With GGA-PBEsol, we obtain for L12 InAg3 (ε = +3.6% along [111], all other strain components zero) a N(E) within ~0.2 eV of EF of 0.299 states/eV per atom, an average electron speed at the Fermi level of 12.25 10⁵ m/s, a strain energy of 10.82 meV/atom and an axial stress under uniaxial loading (tensile positive) of 4.917 GPa.

Calculations on rhombohedral Sn6AgCo [R-3] with HISS+SOC yield a N(E) within ~0.2 eV of EF of 0.332 states/eV per atom.

With r2SCAN-L, we obtain for anti-rutile Ti2N (strained +3% in shear between [110] and [001]) a N(E) within ~0.2 eV of EF of 0.481 states/eV per atom.

With r²SCAN, we obtain for tetragonal MgPd3 [I4/mmm] (remark: doubtful: the average over energy may be far from the value at the Fermi level itself, and can even change the other way) a N(E) within ~0.2 eV of EF of 0.621 states/eV per atom.